perovskite KZnF3 (space group Pm-3m), +2% uniaxial strain along [001]; DFT (PBEsol); average electron effective mass: 0.44 m_e
rhombohedral In$_2$Al$_3$N$_5$ (space group R-3m), +2.4% biaxial strain parallel to (0001), zero out-of-plane strain; DFT (PBE); average electron effective mass: 0.17 m_e
rock salt potassium bromide, P = 2 GPa; PBE+D3(BJ); average electron effective mass: 0.36 m_e [expt.: KBr (rock salt, Fm-3m) at ambient pressure: electron mass 0.71 m_e (polaron mass)]
cubic magnesium monoxide (space group Fm-3m); rSCAN; average electron effective mass: 0.35 m_e
Y2InGaO6 (space group R3), at 12 GPa; LAK; average electron effective mass: 0.39 m_e
Na3OCl (space group Pm-3m), +2% biaxial strain in the (111) plane, other dimensions held; PBEsol+D3(BJ); average electron effective mass: 0.35 m_e
trigonal CsKBr$_2$ (space group P-3m1); DFT (PBE); average electron effective mass: 0.39 m_e
hexagonal InBN$_2$ (space group P-62m); rev-vdW-DF2; average electron effective mass: 0.27 m_e
YNbO4 (space group I-4m2), +2% uniaxial strain along [110]; DFT (PBE) (remark: doubtful); average electron effective mass: 0.48 m_e
hexagonal La$_4$MgOS$_6$ (space group P6$_3$mc), uniaxial [0001] strain of +3%, laterally clamped; r2SCAN meta-GGA (remark: doubtful); average electron effective mass: 2.70 m_e
orthorhombic Mg$_3$Zn$_5$Te$_8$ (space group Pmm2), Pmm2 ordering, 54% unlike pairs; DFT (PBEsol); average electron effective mass: 0.11 m_e
KBiSn2O6 (space group Fm-3m); LAK; average electron effective mass: 0.31 m_e